First-principles data

With r2SCAN, we obtain for BaMg4AuZn2 [R-3m, #166] a real part of the dielectric function at 633 nm of -11 and an imaginary part of the relative permittivity at 633 nm of 25.

Calculations on AuZnAl [Fddd, #70] with r2SCAN yield a real part of the dielectric function at 633 nm of -20 and an imaginary part of the relative permittivity at 633 nm of 6.5.

With r2SCAN, we obtain for MgNiGa [Imma, #74] a real part of the dielectric function at 633 nm of -7.4 and an imaginary part of the relative permittivity at 633 nm of 17.

With r2SCAN, we obtain for Sc4CPSe2 [P2/m, #10] a real part of the dielectric function at 633 nm of 13 and an imaginary part of the relative permittivity at 633 nm of 7.3.

Calculations on Ca3Ir2Zn3 [Cmcm, #63] with r2SCAN yield a real part of the dielectric function at 633 nm of -3.6 and an imaginary part of the relative permittivity at 633 nm of 18.

Calculations on NbNi3Pd2 [Cmmm] with r2SCAN yield a real part of the dielectric function at 633 nm of -0.96 and an imaginary part of the relative permittivity at 633 nm of 36.

With r2SCAN, we obtain for La3B2N4 [Immm] a real part of the dielectric function at 633 nm of 6.0 and an imaginary part of the relative permittivity at 633 nm of 3.3.

With r2SCAN, we obtain for Sr2Rh12Si7 [P-6, #174] a real part of the dielectric function at 633 nm of -1.6 and an imaginary part of the relative permittivity at 633 nm of 22.

With r2SCAN, we obtain for Ca4Mg3Cu2 [C2/m] a real part of the dielectric function at 633 nm of -10 and an imaginary part of the relative permittivity at 633 nm of 6.6.

With r2SCAN, we obtain for filled skutterudite NdOs4As12 a real part of the dielectric function at 633 nm of 17 and an imaginary part of the relative permittivity at 633 nm of 14.

Calculations on ThAl2 [P6/mmm] with r2SCAN yield a real part of the dielectric function at 633 nm of -3.9 and an imaginary part of the relative permittivity at 633 nm of 24.

Calculations on Rh3InSnS2 [R-3m, #166] with r2SCAN yield a real part of the dielectric function at 633 nm of -1.7 and an imaginary part of the relative permittivity at 633 nm of 20.

With r2SCAN, we obtain for BaY2Si6 [P6/mmm, #191] a real part of the dielectric function at 633 nm of -17 and an imaginary part of the relative permittivity at 633 nm of 16.

With r2SCAN+rVV10, we obtain for In2Te3 [P-3m1, #164] a real part of the dielectric function at 633 nm of 17 and an imaginary part of the relative permittivity at 633 nm of 7.8.

With r2SCAN, we obtain for Zr5Fe4Rh [P4/mmm, #123] a real part of the dielectric function at 633 nm of 1.7 and an imaginary part of the relative permittivity at 633 nm of 19.

With r2SCAN, we obtain for SrAg2In6 [P4/mmm, #123] a real part of the dielectric function at 633 nm of -27 and an imaginary part of the relative permittivity at 633 nm of 21.